Computed values

HSE06 on r²SCAN geometries predicts that a recoiling Si atom in SiO2 (α-quartz structure, bonded to 4 O, 180-atom cell at 0 K, kicked along [-0.06 -0.94 1 0.29], 48° from pointing at a bonded neighbour, on a line that passes 1.2 Å from the O atom 1.1 Å ahead, one trajectory after a recoil of 35.7 eV) (remark: not checked against measurements) has a stored defect energy after relaxation of 12.25 eV. DFT-HSE06 predicts that the Mn_Ga–Vac_N pair in wurtzite gallium(III) nitride [No. 186] (charge +3, spin 2, about Cs symmetry, nucleus: Ga with 4 N at 1.93 to 1.99 Å, 3.12 Å from the atom with the most spin, mean of 2 alike) (remark: the isotropic part lacks core polarization) has a ⁶⁹Ga A-tensor eigenvalue of least magnitude of 14.4 MHz, a ⁶⁹Ga principal hyperfine coupling constant (second largest in magnitude) of 14.8 MHz and a principal value of A(⁶⁹Ga) with the greatest magnitude of 18.1 MHz. RPBE on rescaled r²SCAN geometries predicts that a free-standing 1.13 nm thick (11-20) film of MoP [P-6m2] (7 atomic layers, with 5.6 F atoms/nm² adsorbed in an ordered layer on the top face, 300 K, current along [1-100]) (remark: not checked against measurements; functionals differ widely on its moments) has a Sharvin conductance per unit width with EF shifted by -0.2 eV of 4.04 G₀/nm, a Sharvin conductance per unit width with EF shifted by -0.1 eV of 2.90 G₀/nm, a Sharvin conductance per unit width with EF shifted by +0.1 eV of 3.37 G₀/nm and a Sharvin conductance per unit width with EF shifted by +0.2 eV of 3.17 G₀/nm. HSE06-D3(BJ)//r²SCAN+rVV10 predicts that the reaction O-H* + SiH2Cl2 → O-SiH2Cl* + HCl (first ligand exchange) on β-Ga2O3(010) slab hydroxylated with 5.8 terminal and 5.8 bridging OH per nm² (1.37 nm² cell) (remark: r2SCAN+rVV10 missed its lab check on barriers; a higher saddle may lie on the way; a lower path may exist; other bonds change too) has an energy barrier from an intermediate of 1.17 eV, a ΔETS (vs. separated reactants) of -0.23 eV, an Eb,rev from an intermediate state of 1.47 eV and an overall barrier Eb (biggest climb from any state to a downstream state, up to and including desorption) of 1.45 eV. binary-encounter-Bethe (BEB) theory on G0W0 levels//ωB97X-D3(BJ) predicts that gaseous Cu(nacnac)(C2H4) (name: (N,N'-dimethyl-2,4-pentanediiminato)(ethylene)copper) (remark: not checked against measurements) has a total electron impact ionisation cross-section at 50 eV of 30.7 Å², a total electron impact ionisation cross-section at 70 eV of 32.9 Å², a total electron impact ionisation cross-section at 100 eV of 32.7 Å², a total electron impact ionisation cross-section at 200 eV of 27.0 Å², a total electron impact ionisation cross-section at 500 eV of 16.7 Å² and a total electron impact ionisation cross-section at 1000 eV of 10.3 Å². ωB97X-D3(BJ) predicts that the gas-phase protolysis Cu(hfac)(cod) + HCl → Cu(cod)Cl + Hhfac (Hhfac: hexafluoroacetylacetone (enol), cod: 1,5-cyclooctadiene, hfac: hexafluoroacetylacetonate) has a molar reaction entropy ΔrS at T = 298 K and p = 1 bar of 52.3 J/(mol K) and a ZPE correction to ΔH_rxn of 12.5 kJ mol⁻¹. r²SCAN+rVV10//rev-vdW-DF2 predicts that the reaction cyclo[CCHCHCHCH]* → cyclo[CCCHCHCH]* + H* on Hf/N-terminated HfN(100) (remark: the same calculation in rev-vdW-DF2 missed its lab check) has an Ea from the adsorbed reactant of 1.66 eV. ωB97M-V//ωB97X-D3(BJ) gives the gas-phase dissociation WCl5(NEt2)⁻ → WCl5 + NEt2⁻ (remark: not checked against measurements; far from the other functionals) a 0 K dissociation energy of 5.17 eV.